Computed values

Calculations on an Ag-for-C substitution (AgC) in orthorhombic Mo2C (Pbcn, No. 60) with DFT-r2SCAN yield a QTAIM atomic charge q(Ag) of -0.72 e, a local magnetic moment on Ag of 0 μ_B, a relaxation volume of 16.4 Å3, a minimum Ag-Mo distance of 2.39 Å and a minimum Ag-C distance of 2.80 Å.
Calculations on Ag interstitial in a-La2O3 (in the -1 charge state, mean over the most stable site of each cell) with DFT-r2SCAN (remark: a learned potential made the glass) yield an electrons lost by Ag according to Bader charge analysis of -0.57 e and a net magnetic moment (spin) of 0.0 μ_B.
Calculations on an Ag-atom interstitial in amorphous SiCN:H film material with hydrogen concentration of 39 at.% (in the -1 charge state, mean over the most stable site of each cell) with DFT-r2SCAN (remark: the glass is a bond-switching model) yield an electrons lost by Ag according to Bader charge analysis of 0.11 e and a net magnetic moment (spin) of 0.0 μ_B.